Simulation summary

Within HSE06 ΔSCF on r2SCAN+rVV10 geometries, a Cl atom (bonded to Si) of intact adsorbed SiCl4 on hydroxylated (-111) face of monoclinic-phase ZrO2 bearing 4.5 bridging OH groups per square nanometer (coverage 0.75 per nm²) (remark: its lab check passed, but had no case like this; partly dissociated, with a bond stretched by over 18%; a bond of the surface opens) is found to have a Cl 2p3/2 BE (vs. E_vac of the adsorbate-free surface, one-point calibration to experiment) of 203.25 eV.